Simulation summary

| Formula | Space group | Case | Method | Remark | Result |
|---|---|---|---|---|---|
| RhPt2Cu4Ni | I4/mmm | -0.5% biaxial strain in the (001) plane | DFT-HSE06 | - | V/N 13 Å^3/atom |
| C8H20AsLiO4 | C2/c | at 3 GPa | HSE06+D3(BJ) | - | largest atomic spin magnetic moment 0.767 Bohr magnetons |
| FeCo5Pd | No. 160 | -1.6% uniaxial strain along [11-20] | EAM (force field) | - | V/N 12 Å^3/atom |
| W4Nb3ReSn4 | No. 38 | - | DFT-PBEsol | - | N(E) within ~0.4 eV of EF 0.567 states/eV per atom |
| C6H2B2Cl2O4 | No. 2 | at 2 GPa | DFT (LDA) | doubtful | harmonic average of the effective mass of holes over crystal directions 1.584 mₑ |
| Pt2Al | No. 62 | - | PET-MAD-S 1.6 (machine-learned potential) | - | V/N 15 Å^3/atom |
| MgMnTeO6 | P312 | at 8 GPa | DFT-PBEsol | not the ground state | magnetic moment per atom 0.3 μ_B/atom |
| TaW3NiSi7 | No. 25 | - | DFT (LDA) | - | N(E) within ~0.4 eV of EF 0.513 states/eV per atom |
| Zr6In2N | P4/mmm | - | DFT-PBEsol | - | V/N 20 Å^3/atom |
| Mg2AgF5 | Cmcm | +2% biaxial strain in the (001) plane | DFT-r2SCAN | - | calculated minimum direct energy gap 2.780 eV |
| RuCu3Al3 | No. 160 | - | DFT-HSE06 | - | calculated Eg 0.0 eV |
| La3IrNi2Pb3 | No. 189 | - | LAK | - | N(E) within ~0.2 eV of EF 0.446 states/eV per atom |
| Co4PtRh3 | No. 160 | at 5 GPa | DFT-r2SCAN | - | N(E) within ~0.2 eV of EF 1.091 states/eV per atom; spin polarization near the Fermi level -38.38 %; largest atomic spin magnetic moment 2.099 Bohr magnetons |
| FeIr2Ga3 | P4/mmm | on the lattice of FeCo2Ga3 | DFT (LDA) | - | N(E) within ~0.2 eV of EF 0.290 states/eV per atom |
| Ag2GaBSe4 | Aem2 | - | SevenNet-0 (machine-learned potential) | - | shear sound speed (polycrystalline) 1.480 km/s; Debye temperature ΘD from the average sound velocity 176.0 K |
| BiSeCl | No. 11 | - | rev-vdW-DF2 | - | ΔEf -0.7 eV/atom |